Ru(C2H5)Cp(CO)2 adsorbed on Ru(0001) precovered with 7.5 NH per nm², 1.59 nm² cell by RPBE//rev-vdW-DF2 (remark: the same calculation in rev-vdW-DF2 missed its lab check on clean surfaces) -> adsorption energy, with more negative values meaning stronger binding 1.15 eV, coverage-induced change in adsorption energy from the clean surface (positive if weaker) 1.49 eV
amorphous InGaZnO4 (cooled at 3 K/ps), metal atom (of those within 4 Å) whose 1s level changes most at interstitial H (charge +1) by LAK ΔSCF on r2SCAN geometries (remark: not checked against measurements; a learned potential made the glass; some sites include a lasting rearrangement of the glass) -> Ga 2p binding energy shift scatter (1σ, 5 sites where the selected atom is Ga) 0.26 eV, In 3d binding energy shift scatter (1σ, 15 sites where the selected atom is In) 0.24 eV
gaseous Ag(NH3)⁻, in loosely held pieces, anion of: amminesilver by ωB97M-V//ωB97X-D3(BJ) -> spin multiplicity of the ground state 1
clean Cu(111), reaction [I]* + Hf(NMe2)4 → NMe2* + [I]Hf(NMe2)3 (Hf(NMe2)4 = tetrakis(dimethylamido)hafnium) at a full inhibitor layer of iodoethane (bound by EtI → C2H5* + I*; 2.7 per nm²), 1.48 nm² cell, gas at 10 Pa by transition-state theory on r2SCAN+rVV10 (remark: not checked against measurements; from a constrained structure, not a true saddle; with estimated vibrations) -> log10(net TOF / s⁻¹) at 150 °C, without competing reactions -15.6, log10(net TOF / s⁻¹) at 250 °C, without competing reactions -13.7, log10(net TOF / s⁻¹) at 350 °C, without competing reactions -12.3
TiN(111), with a full layer of O in the places of the next N, and H on one O in three, reaction O-H* + hexyne → O-(hexyne·H)* (hexyne = 3-hexyne), 0.93 nm² cell, gas at 10 Pa by transition-state theory on optB88-vdW//r2SCAN+rVV10 (remark: r2SCAN+rVV10 missed its lab check on sticking probabilities; a higher saddle may lie on the way; its electronic state is in doubt; the product can fall back, so it assumes a further step that takes 1 s) -> log10(net TOF / s⁻¹) at 150 °C, without competing reactions 0.7, log10(net TOF / s⁻¹) at 250 °C, without competing reactions -1.7, log10(net TOF / s⁻¹) at 350 °C, without competing reactions -3.8, log10(net TOF / s⁻¹) at 450 °C, without competing reactions -5.3
H2O adsorbate on hydroxylated α-phase Al2O3(1-102) with surface densities of 4.1 nm⁻² terminal OH and 4.1 nm⁻² bridging OH, coverage 0.82 per nm², intact by r2SCAN+rVV10 -> surface deformation energy 0.50 eV, adsorbate strain energy (distortion/interaction analysis) 0.13 eV, E_int between the deformed adsorbate and surface -2.69 eV, non-local van der Waals contribution to the adsorption energy -0.15 eV, adsorption ΔZPE 0.13 eV, maximum harmonic frequency of the adsorbate 3156 cm^-1
CH2CHCH2 adlayer on the Si-terminated CoSi2(111) surface, 1.12 nm² cell by r2SCAN+rVV10//rev-vdW-DF2 (remark: not checked against measurements) -> mean energy of formation per adsorbate from CH4(g) and H2(g) at 0.9 per nm² 2.48 eV, mean energy of formation per adsorbate from CH4(g) and H2(g) at 1.8 per nm² 2.55 eV, mean energy of formation per adsorbate from CH4(g) and H2(g) at 2.7 per nm² 2.68 eV, mean energy of formation per adsorbate from CH4(g) and H2(g) at 3.6 per nm² 2.80 eV
amorphous SiO2 with 4.1 OH/nm², reaction O-H* + Ru(EtCp)(dmpd) → O-Ru(EtCp)* + Hdmpd (Ru(EtCp)(dmpd) = (2,4-dimethylpentadienyl)(ethylcyclopentadienyl)ruthenium) at a full inhibitor layer of bis(dimethylamino)dimethylsilane (bound by SiMe2(NMe2)2 + H* → SiC4H12N* + C2H7N; 2.1 per nm²), 1.45 nm² cell, gas at 10 Pa by transition-state theory on r2SCAN+rVV10 (remark: not checked against measurements; one patch of a glass that a learned potential made; the slab has a lower form; with estimated vibrations) -> log10 of the desorption rate constant of the gaseous product in s⁻¹ at 250 °C 6.1, log10 of the reactive sticking coefficient at 250 °C -15.0
dissociation step *CF3C(O)2CHC(CF3)O → *CHC(CF3)O + *CF3C(O)O on the (111) facet of Ir by rev-vdW-DF2 (remark: not checked against measurements) -> energy change of the surface reaction, each species adsorbed on its own -0.90 eV
wurtzite BeO, Li-for-Be substitution (LiBe), charge -1, no free-carrier scattering, 1e20 defects/cm³, averaged over directions by PBEsol (partly with r2SCAN force constants) + T-matrix and Boltzmann transport (remark: the same calculation in r2SCAN missed its lab check on dopants that give free carriers; the defect's scattering is probably a little low) -> phonon thermal conductivity degradation (T = 300 K) 34 %, extra thermal resistivity at room temperature 1.4 m K/kW
gaseous ZnClBr⁺, doublet, cation of: bromochlorozinc by ωB97X-D3(BJ) -> harm. freq. (mode 1/4, ascending) 62 cm^-1, harm. freq. (mode 2/4, ascending) 68 cm^-1, harm. freq. (mode 3/4, ascending) 198 cm^-1, harm. freq. (mode 4/4, ascending) 501 cm^-1
a free-standing (100) film of 12 cation layers cut from tetragonal (P42/nmc) HfO2, indexed on a 3.6 × 3.6 × 5.2 Å cell, bare by r2SCAN+rVV10 (remark: not checked against measurements; it may have no barrier to the lower form; only metastable) -> mean metal–ligand bond distance ⟨d⟩ in metal layer 1 numbered from the termination with the higher vacuum level 2.127 Å, mean metal–ligand bond distance ⟨d⟩ in metal layer 2 numbered from the termination with the higher vacuum level 2.124 Å, mean metal–ligand bond distance ⟨d⟩ in metal layer 3 numbered from the termination with the higher vacuum level 2.164 Å, mean metal–ligand bond distance ⟨d⟩ in metal layer 4 numbered from the termination with the higher vacuum level 2.141 Å, mean metal–ligand bond distance ⟨d⟩ in metal layer 5 numbered from the termination with the higher vacuum level 2.150 Å, mean metal–ligand bond distance ⟨d⟩ in metal layer 6 numbered from the termination with the higher vacuum level 2.139 Å